DFT results

Q: What does PBEsol+DMFT at 600 K with a fixed double counting, paramagnetic give for Th2Tc3Co (space group No. 12) (double counting: fixed, kelvin: 600)?
A: The DMFT gap in the paramagnetic phase is 0.0 eV, the effective mass enhancement from dynamical mean-field theory is 1.40, the Sommerfeld coefficient γ per formula unit from DMFT is 26.9 mJ/(mol K²), the largest screened local moment along one axis from paramagnetic DMFT is 0.50 Bohr magnetons and the maximum root-mean-square z component of the instantaneous local moment in DMFT is 1.74 Bohr magnetons.

Task: estimate the r²SCAN+DMFT at 600 K, paramagnetic result for BaVO3 (space group No. 166) (double counting: following, bands: r2scan, kelvin: 600).
Answer: DMFT gap in the paramagnetic phase 0.0 eV

Q: What does DFT (r2SCAN) give for a (10-14)-oriented surface of CsAuCd2 (space group No. 160)?
A: The surface energy γ is 0.36 J/m2.

Q: What does DFT (r2SCAN) give for Ti4Nb3Sn (space group Im-3m)?
A: The net magnetic moment μ is 0.00 μB per atom.

Task: estimate the DFT (r2SCAN) result for Ru4B (space group Cm).
Answer: atomic volume 12.2 Å³/atom

Task: estimate the DFT (r2SCAN) result for ZnHfO3 (space group No. 74).
Answer: ρ_calc 7.79 g/cm^3, ΔE vs. competing phases 96 meV per atom and E_coh 6.11 eV atom⁻¹

Task: estimate the DD-RSH-CAM with spin-orbit coupling result for Y3O3TeCl (space group No. 160).
Answer: computed DD-RSH-CAM minimum direct gap minus fundamental gap 0.00 eV

Task: estimate the r²SCAN+rVV10 result for CoGeS4 (space group No. 3).
Answer: E_f -0.38 eV atom⁻¹

Q: What does DFT (r2SCAN) give for FeIn4Si5 (space group No. 156)?
A: The E_f is -0.03 eV atom⁻¹.

Task: estimate the DFT (r2SCAN) result for Mg2FeRuO6 (space group No. 146).
Answer: atomic volume 10.3 Å³/atom

Q: What does r²SCAN+U give for rutile-type ZrO2?
A: The E_f is -3.78 eV atom⁻¹.
As measured, ZrO2 (baddeleyite, P21/c) has a formation enthalpy of -258.2 kcal/mol.

Q: What does r²SCAN+rVV10 give for Bi2IrVTe6 (space group Pc)?
A: The site magnetic moment (max.) is 2.06 Bohr magnetons, the magnetization is 0.00 T and the lowest energy among non-FM spin configurations, referenced to FM is -3 meV per magnetic atom.

Task: estimate the DFT (r2SCAN) result for BaZn3O4 (space group No. 4).
Answer: computed minimum direct energy gap 2.00 eV

Task: estimate the DFT (r2SCAN) result for Cu4MgO3 (space group No. 11).
Answer: ρ_calc 6.53 g/cm^3, ΔE vs. competing phases 56 meV per atom, E_coh 4.30 eV atom⁻¹ and DOS(E_F) 0.08 per eV per atom

Task: estimate the DFT (r2SCAN) result for Mn2Pd2H (space group No. 64).
Answer: incompressibility 129 GPa

Task: estimate the DFT (r2SCAN) result for Tl2YOsO7 (space group No. 65).
Answer: E_f -1.63 eV atom⁻¹